First-principles data

YFeC₂ (space group #38) was studied in r2SCAN (remark: metallic, and in good metals electrons carry most of the heat), where its Pugh's ratio B/G equals 1.63, its longitudinal wave velocity equals 7.03 km s⁻¹, its shear sound velocity equals 4.09 km s⁻¹, its average sound velocity equals 4.54 km s⁻¹, its Debye temperature equals 583 K and its κL,min equals 1.6 W m-1 K-1. Within r2SCAN, Sr2IrIn2 (space group C2/m) (remark: metallic, and in good metals electrons carry most of the heat) is found to have a Pugh's ratio B/G of 2.38, a longitudinal wave velocity of 3.17 km s⁻¹, a shear sound velocity of 1.64 km s⁻¹, an average sound velocity of 1.84 km s⁻¹, a Debye temperature of 178 K and a κL,min of 0.38 W m-1 K-1. Sr6Sn2N (space group Fm-3m) was studied in r2SCAN, where its Pugh's ratio B/G equals 1.15, its longitudinal wave velocity equals 3.93 km s⁻¹, its shear sound velocity equals 2.49 km s⁻¹, its average sound velocity equals 2.74 km s⁻¹, its Debye temperature equals 255 K and its κL,min equals 0.48 W m-1 K-1. Within r2SCAN+U, MgFeSi₂O₆ (space group #15) is found to have a Pugh's ratio B/G of 2.35, a longitudinal wave velocity of 7.43 km s⁻¹, a shear sound velocity of 3.87 km s⁻¹, an average sound velocity of 4.33 km s⁻¹, a Debye temperature of 578 K and a κL,min of 1.7 W m-1 K-1. SrLaMgZn (space group #216) was studied in r2SCAN (remark: metallic, and in good metals electrons carry most of the heat), where its Pugh's ratio B/G equals 1.64, its longitudinal wave velocity equals 3.67 km s⁻¹, its shear sound velocity equals 2.13 km s⁻¹, its average sound velocity equals 2.36 km s⁻¹, its Debye temperature equals 225 K and its κL,min equals 0.45 W m-1 K-1. MnPtSnO₆ (space group #102) was studied in r2SCAN+U, where its Pugh's ratio B/G equals 2.93, its longitudinal wave velocity equals 6.47 km s⁻¹, its shear sound velocity equals 3.14 km s⁻¹, its average sound velocity equals 3.53 km s⁻¹, its Debye temperature equals 475 K and its κL,min equals 1.5 W m-1 K-1. MnPd5In4 (space group P4/mmm) was studied in r2SCAN (remark: metallic, and in good metals electrons carry most of the heat), where its Pugh's ratio B/G equals 3.89, its longitudinal wave velocity equals 4.20 km s⁻¹, its shear sound velocity equals 1.84 km s⁻¹, its average sound velocity equals 2.07 km s⁻¹, its Debye temperature equals 240 K and its κL,min equals 0.66 W m-1 K-1. Hf₃NbC₂As₂ (space group #156) was studied in r2SCAN (remark: metallic, and in good metals electrons carry most of the heat), where its Pugh's ratio B/G equals 1.59, its longitudinal wave velocity equals 5.68 km s⁻¹, its shear sound velocity equals 3.32 km s⁻¹, its average sound velocity equals 3.68 km s⁻¹, its Debye temperature equals 441 K and its κL,min equals 1.1 W m-1 K-1. Within r2SCAN+rVV10, BaInBi2 (space group C2/c) (remark: metallic, and in good metals electrons carry most of the heat) is found to have a Pugh's ratio B/G of 2.42, a longitudinal wave velocity of 2.48 km s⁻¹, a shear sound velocity of 1.28 km s⁻¹, an average sound velocity of 1.43 km s⁻¹, a Debye temperature of 130 K and a κL,min of 0.26 W m-1 K-1. SrWF₅ (space group #15) was studied in r2SCAN+U, where its Pugh's ratio B/G equals 3.48, its longitudinal wave velocity equals 4.33 km s⁻¹, its shear sound velocity equals 1.97 km s⁻¹, its average sound velocity equals 2.22 km s⁻¹, its Debye temperature equals 254 K and its κL,min equals 0.68 W m-1 K-1. LaRh₂Al₉ (space group #141) was studied in r2SCAN (remark: metallic, and in good metals electrons carry most of the heat), where its Pugh's ratio B/G equals 2.03, its longitudinal wave velocity equals 6.22 km s⁻¹, its shear sound velocity equals 3.39 km s⁻¹, its average sound velocity equals 3.78 km s⁻¹, its Debye temperature equals 440 K and its κL,min equals 1.1 W m-1 K-1. CuInZrSe₃ (space group #11) was studied in r2SCAN, where its Pugh's ratio B/G equals 1.73, its longitudinal wave velocity equals 3.35 km s⁻¹, its shear sound velocity equals 1.91 km s⁻¹, its average sound velocity equals 2.13 km s⁻¹, its Debye temperature equals 218 K and its κL,min equals 0.47 W m-1 K-1. Within r2SCAN, CaPtSi₂ (space group #63) (remark: metallic, and in good metals electrons carry most of the heat) is found to have a Pugh's ratio B/G of 2.38, a longitudinal wave velocity of 5.07 km s⁻¹, a shear sound velocity of 2.63 km s⁻¹, an average sound velocity of 2.95 km s⁻¹, a Debye temperature of 331 K and a κL,min of 0.82 W m-1 K-1. PdCrTe₃ (space group #148) was studied in r2SCAN (remark: metallic, and in good metals electrons carry most of the heat), where its Pugh's ratio B/G equals 3.21, its longitudinal wave velocity equals 3.53 km s⁻¹, its shear sound velocity equals 1.66 km s⁻¹, its average sound velocity equals 1.87 km s⁻¹, its Debye temperature equals 190 K and its κL,min equals 0.45 W m-1 K-1. Within r2SCAN, Sr₄Rh₇P₆ (space group #229) (remark: metallic, and in good metals electrons carry most of the heat) is found to have a Pugh's ratio B/G of 1.73, a longitudinal wave velocity of 4.95 km s⁻¹, a shear sound velocity of 2.82 km s⁻¹, an average sound velocity of 3.14 km s⁻¹, a Debye temperature of 358 K and a κL,min of 0.87 W m-1 K-1. Within r2SCAN+rVV10, BaCu2SnSeS3 (space group P1) is found to have a Pugh's ratio B/G of 2.17, a longitudinal wave velocity of 3.75 km s⁻¹, a shear sound velocity of 2.01 km s⁻¹, an average sound velocity of 2.24 km s⁻¹, a Debye temperature of 231 K and a κL,min of 0.52 W m-1 K-1.